Simulation summary

## orthorhombic MnIrNiAl [Pmmm, #47]
DFT-LDA results
remark: without LO-TO splitting
top optical phonon: 363 cm-1

## Fe7Pt3PdNi3 [P4mm]
DFT (PBEsol) results
remark: without LO-TO splitting
top optical phonon: 286 cm-1

## monoclinic C2H3AuClN [P21/m, #11], under 1 GPa
HSE06+D3(BJ) results
remark: without LO-TO splitting
top optical phonon: 3155 cm-1

## monoclinic Y6C2N [C2/m, #12]
SevenNet-l3i5 (machine-learned potential) results
remark: without LO-TO splitting
top optical phonon: 420 cm-1

## tetragonal Sr3Mo2Se7 [I4/mmm, #139]
PET-OMat-S (machine-learned potential) results
remark: without LO-TO splitting
top optical phonon: 270 cm-1

## orthorhombic TaFe2B4 [Immm, #71]
PET-OMat-S (machine-learned potential) results
remark: without LO-TO splitting
top optical phonon: 810 cm-1

## tetragonal CuPbSeF [P4/nmm, #129]
DFT (PBEsol) results
remark: without LO-TO splitting
top optical phonon: 240 cm-1

## tetragonal Ag8Si [I4/mmm, #139]
MACE-MPA-0 (machine-learned potential) results
remark: without LO-TO splitting
top optical phonon: 142 cm-1

## monoclinic Cd2Ti2SnO8 [C2/m, #12]
SevenNet-0 (machine-learned potential) results
remark: without LO-TO splitting
top optical phonon: 642 cm-1

## monoclinic C2H4Sb4 [Cc, #9], under 3 GPa
rVV10 results
remark: without LO-TO splitting
top optical phonon: 2938 cm-1

## orthorhombic NpPt [Cmcm, #63], (001) in-plane biaxial strain of +3%, no out-of-plane cell relaxation
PET-OMat-S (machine-learned potential) results
remark: without LO-TO splitting
top optical phonon: 103 cm-1

## cubic AgCu4Sn [F-43m, #216]
DFT-LDA results
remark: without LO-TO splitting
top optical phonon: 344 cm-1

## triclinic C22H15I2O6P [P1, #1]
SevenNet-0+D3(BJ) (machine-learned potential) results
remark: without LO-TO splitting
top optical phonon: 3217 cm-1

## rhombohedral NaRhCl6 [R-3, #148]
SevenNet-l3i5 (machine-learned potential) results
remark: without LO-TO splitting
top optical phonon: 311 cm-1

## Bi2S2Te [Immm]
rev-vdW-DF2 results
remark: without LO-TO splitting
top optical phonon: 202 cm-1

## triclinic C4H12F4O2S2Sn2 [P-1, #2]
rVV10 results
remark: without LO-TO splitting
top optical phonon: 3075 cm-1

## trigonal LiIrS2 [P-3m1, #164]
DFT-LDA results
remark: without LO-TO splitting
top optical phonon: 367 cm-1

## nickeline (nickel monoarsenide), +2.25% (0001) biaxial strain
CHGNet 0.3.0 (machine-learned potential) results
remark: without LO-TO splitting
top optical phonon: 213 cm-1

## ReW3O12 [Im-3m]
DFT (PBEsol) results
remark: without LO-TO splitting
top optical phonon: 1005 cm-1

## tetragonal BaCaPb [P4/nmm, #129]
PET-OMat-S (machine-learned potential) results
remark: without LO-TO splitting
top optical phonon: 175 cm-1

## orthorhombic LuTeF [Cmcm, #63]
PET-MAD-S 1.6+D3(BJ) (machine-learned potential) results
remark: without LO-TO splitting
top optical phonon: 454 cm-1

## trigonal BaZn2Bi2 [P-3m1, #164]
DFT (PBEsol) results
remark: without LO-TO splitting
top optical phonon: 145 cm-1

## tetragonal WPd4 [I4/m, #87]
DFT (PBEsol) results
remark: without LO-TO splitting
top optical phonon: 226 cm-1

## trigonal Lu2O [P-3m1, #164]
BLYP results
remark: without LO-TO splitting
top optical phonon: 277 cm-1